formula, system, method, remark, result
bare Cu(111), "ordered monolayer of the alcohol C4H10O (R-OH → RO* + ½ H2, R = butyl), 3.64 molecules per nm², 1 per cell", optB88-vdW on rev-vdW-DF2 geometries, not checked against measurements, "reaction energy per molecule (from the uncoated surface and the gas, negative if favourable) -0.68 eV"
bare Ru(0001), "ordered monolayer of the carboxylic acid C5H10O2 (R-COOH → RCOO* + ½ H2, R = butyl), 4.54 molecules per nm², 2 per cell", r²SCAN+rVV10 on rev-vdW-DF2 geometries, not checked against measurements, "reaction energy per molecule (from the uncoated surface and the gas, negative if favourable) -1.90 eV; work function of the uncoated surface 5.16 eV"